DFT results

Q: What does r²SCAN give for In1 S4 Ta2 [Imm2, no. 44]?
A: The energy of formation is -1.11 eV/atom.

Q: What does r2SCAN+U give for O20 V5 W3 [P1, no. 1]?
A: The mean Bader charge (V) is 2.25 e, the mean Bader charge (W) is 3.19 e and the mean Bader charge (O) is -1.04 e.

Task: estimate the r²SCAN result for AuBiAs2 [C2/m].
Answer: permittivity at 633 nm (ε1) -4.7 and permittivity at 633 nm (ε2) 19

Q: What does r²SCAN give for Cl4 Cr1 Rb2 [I4/mmm, no. 139]?
A: The mean spins with what they induce (Cr) is 3.99 μB.